DFT results

| formula | system | method | entropy change at 298 K and 1 bar from the separated reactants to the singlet activated complex of step 2 of 2 [J/(mol K)] | zero-point vibrational energy (ZPVE) of the transition state relative to the separated reactants for singlet step 2 of 2 [kJ/mol] |
|---|---|---|---|---|
| gas-phase silylation Rh(EtCp)(chd) + SiH4 → Rh(SiH3)(chd) + EtCpH | EtCpH: 1-ethylcyclopentadiene, chd: 1,3-cyclohexadiene | ωB97X-D3(BJ) | -145.9 | 1.6 |